Calculated properties

According to LAK on r2SCAN geometries, a Zn atom (bonded to 4 O at 1.94 to 2.03 Å) (the higher in coupling of 2 such) in amorphous ternary oxide containing indium and zinc in a mole ratio of 1 to 2 (undefected host, quenched structure no. 2) (remark: such values missed their lab check; a learned potential made the glass) has a zinc-67 quadrupolar coupling C_Q of 12.0 MHz.
According to r²SCAN, a Zn atom (bonded to 4 O; 3.36 Å from the defect) at an O vacancy holding one H (charge -1; as H on metal; the missing O was bonded to 1 Ga and 2 Zn; nearest metals Ga at 1.8 Å, Zn at 2.1 Å, In at 2.5 Å, Zn at 3.0 Å and Zn at 3.4 Å) in amorphous-phase InGaZnO$_{4}$ (remark: such values missed their lab check; a learned potential made the glass; metals trap two of the electrons, and in HSE06 such forms are almost never as stable as charge +1; includes a lasting rearrangement of the glass) has a zinc-67 quadrupolar coupling C_Q of -21.4 MHz and an EFG asymmetry parameter η of 0.83.
According to r²SCAN, a Zn atom (neighbours O at 1.93, 1.93 and 2.03 Å; H at 1.60 Å; nearest metal Zn at 2.62 Å; 1.6 Å from the defect) at an O vacancy holding one H (charge +1; as H on metal; the missing O was bonded to 2 In and 2 Zn; nearest metals Zn at 1.8 Å, Zn at 2.3 Å, In at 2.5 Å, In at 2.6 Å and Zn at 2.8 Å) in amorphous ternary oxide containing indium and zinc in a mole ratio of 1 to 3 (remark: such values missed their lab check; a learned potential made the glass) has a zinc-67 quadrupolar coupling C_Q of 15.2 MHz and an EFG asymmetry parameter η of 0.78.
According to HSE06 on r2SCAN geometries, a Zn atom (bonded to 4 O; 2.24 Å from the defect) at interstitial H (charge +1; as a hydroxyl; nearest metals Zn at 2.2 Å, Zn at 2.4 Å, Ga at 2.4 Å, Zn at 2.5 Å and Zn at 2.5 Å) in amorphous In-Ga-Zn oxide (In:Ga:Zn = 1:3:2) (remark: such values missed their lab check; a learned potential made the glass) has a zinc-67 quadrupolar coupling C_Q of 36.3 MHz.